| Crystal | Space group | Case | Method | Result |
|---|---|---|---|---|
| KAgO | F-43m | - | DFT (PBE) | second-order elastic constant C11 93.07 GPa; second-order elastic constant C12 15.52 GPa; second-order elastic constant C44 -177.0 GPa |
| Sb2Se3 | - | sheet | PW91 | ionization energy 5.27 eV |
| Ir4CdAlB4 | C2/m | - | DFT (PBEsol) | average Cd-site bond length (8 nearest neighbors) 2.764 Å |
| Re3O4 | R-3m | - | DFT (PBEsol) | mean atomic volume 10.3 Å3/atom |